Simulation summary

DFT (PBEsol) run on Ti4C5 (space group I4/m) finished: volume per atom = 10.9 A^3/atom
DFT-LDA run on LaMo2Si2C (space group P4/mmm) finished: volume per atom = 15.8 A^3/atom
DFT-LDA run on Cd2Si2P3Sb (space group C2) finished: computed direct gap Eg,dir = 0.738 eV
DFT (PBEsol) run on MoSi2 (space group P4/mmm) finished: ΔHf = 0.11 eV/atom; vs experiment: MoSi2 (I4/mmm): formation enthalpy -31.48 kcal/mol (298 K)
optPBE-vdW run on VMnFeSn (space group F-43m) finished: elastic constant C44 = 91.43 GPa, Hill-averaged Poisson ratio = 0.296, longitudinal sound speed in the polycrystalline material = 6.097 km s⁻¹, S-wave velocity of the polycrystalline material = 3.281 km s⁻¹, ΘD (elastic) = 458.7 K
DFT (PBEsol) run on TaNbCo3Cu (space group R3m), +3% biaxial strain in the (0001) plane finished: mean density of states in a window of roughly ±0.2 eV centred on EF = 1.131 states/eV per atom, elastic strain energy = 29.48 meV atom⁻¹, mean in-plane normal stress in the tension-positive convention = 12.09 GPa
PET-OMat-S (machine-learned potential) run on TaWMo4 (space group P-3m1) finished: bulk modulus B = 249 GPa
rVV10 run on ScSb3STe5 (space group Pm) finished: hole eff. mass (directional harmonic avg.) = 0.186 mₑ, Voigt–Reuss–Hill shear modulus = 18.15 GPa, modulus of elasticity (Hill average) = 45.51 GPa, Hill-averaged Poisson ratio = 0.254